Calculations on a Si atom (bonded to 1 H at 1.49 Å and 3 Si at 2.28 to 2.34 Å; 2.1 Å into the Si from the interface) in a stack of SiO2 on Si(110) (model 2) with HSE06 ΔSCF (remark: atoms' shifts narrowly missed their lab check; one small model of the interface; the frozen core made Si's shifts 12% too large in test molecules) yield a Si 2p XPS peak shift towards higher binding energy from the average position inside the elemental silicon of -0.06 eV.